Simulation summary

compound; symmetry; system; method; remark; result; measured
tetragonal LaTeBr; P4/nmm; -; r2SCAN meta-GGA; -; optical dielectric constant calculated with r2SCAN 7.77; -
orthorhombic CsP5 (cesium phosphide); Imm2; nonmagnetic calculation; r²SCAN+rVV10; -; enthalpy of formation -0.23 eV/atom; -
monoclinic NiMnVO5 (nickel manganese vanadium oxide); C2/c; -; r2SCAN meta-GGA; -; net magnetic moment μ 0.25 Bohr magnetons per atom; -
trigonal ordered W0.75Mo0.25O2; P3m1; -; r2SCAN meta-GGA; -; enthalpy of formation -2.04 eV/atom; -
hexagonal La2PdAs2 (lanthanum palladium arsenide); P6_3/mmc; -; r2SCAN meta-GGA; -; net magnetic moment μ 0.00 Bohr magnetons per atom; -
KRuF6; R-3m; -; r²SCAN+rVV10; -; "ρ_calc 3.69 g/cm3; E_hull (compound itself excluded from the hull) -156 meV/atom; atomisation energy per atom 4.02 eV/atom"; -
SnSe; Pmmn; -; r2SCAN meta-GGA; -; "ρ_calc 5.92 g/cm3; E_hull (compound itself excluded from the hull) 45 meV/atom; atomisation energy per atom 3.30 eV/atom; density of states at the Fermi level 0.01 per eV per atom"; SnSe (Pnma): density 6.179 g/cm³, cohesive energy 619 kJ/mol (heats of formation)
rhombohedral CsScSe2 (cesium scandium selenide); R-3m; -; GW (G₀W₀@r²SCAN); -; computed E_gap 2.85 eV; -
tetragonal CaBeF4 (calcium beryllium fluoride); I4_1/amd; -; DFT (PBE); -; cell volume per atom 12.5 Å³ per atom; -
Ba2NH; R-3m; -; derived from G₀W₀@HSE06; -; one-shot GW bandgap correction ΔE_g on top of HSE06 0.50 eV; -
Cs2Tl3I5Br2; P4/mmm; -; HSE06 hybrid DFT; -; computed E_gap 1.31 eV; -
triclinic LiCoO2 (lithium cobalt oxide); P-1; -; r2SCAN meta-GGA; -; "ρ_calc 5.10 g/cm3; E_hull (compound itself excluded from the hull) 90 meV/atom; atomisation energy per atom 4.66 eV/atom"; LiCoO2 (layered rhombohedral, R-3m): density 5.05 g/cm³
rhombohedral UTc2B6 (uranium technetium boride); R-3m; -; r2SCAN meta-GGA; -; "G 210 GPa; E 501 GPa"; -
normal spinel MnGa2O4; -; -; r²SCAN+U; -; "max. atomic moment 4.05 μB; spontaneous magnetization 0.00 T; energy of the lowest non-ferromagnetic order relative to the ferromagnetic state -23.7 meV per magnetic atom"; ordered moment 3.6 μB (cubic, for Mn, 4.2 K)
tetragonal intermetallic LiFe2Ga4; I4/mmm; -; DFT (PBE); -; "max. atomic moment 1.91 μB; spontaneous magnetization 0.00 T; abs((N_↑ − N_↓)/(N_↑ + N_↓)) at E_F 0.0 %; energy of the lowest non-ferromagnetic order relative to the ferromagnetic state -6 meV per magnetic atom"; -
orthorhombic Ca2CO4; Pnma; -; r2SCAN meta-GGA; -; optical dielectric constant calculated with r2SCAN 3.29; -
tetragonal Cs2LiFeF6 (cesium lithium iron fluoride); P4/mmm; -; r²SCAN+U; -; "max. atomic moment 4.05 μB; spontaneous magnetization 0.00 T; energy of the lowest non-ferromagnetic order relative to the ferromagnetic state -47 meV per magnetic atom"; -
tetragonal intermetallic RbInPb; P4/nmm; -; r2SCAN meta-GGA; -; cell volume per atom 37.5 Å³ per atom; -
orthorhombic KHSO4; Pna2_1; gap: G0W0; the Bethe-Salpeter equation (on r²SCAN's bands); -; "BSE-calculated electron–hole binding energy of the lowest-lying spin-singlet exciton 1.541 eV; energy difference ΔE between the first non-dark singlet state and the lowest singlet state 0.000 meV; exciton singlet–triplet splitting 261.9 meV"; -
Gd2Mg3Au5; I4/m; -; DFT (PBE); -; enthalpy of formation -0.71 eV/atom; -
monoclinic Pb2PdI6 (lead palladium iodide); P2_1/c; -; r²SCAN+rVV10; -; enthalpy of formation -0.52 eV/atom; -
tetragonal LaNdSiS; I-4m2; -; r²SCAN+rVV10; 4f moments left out; net magnetic moment μ 0.00 Bohr magnetons per atom; -
LaMo6S8; R-3; -; DFT (PBE); -; "ρ_calc 5.71 g/cm3; E_hull (compound itself excluded from the hull) -25 meV/atom; atomisation energy per atom 5.41 eV/atom; density of states at the Fermi level 0.45 per eV per atom"; -
CaIn2P2; R-3m; -; r2SCAN meta-GGA; -; computed E_gap 0.80 eV; -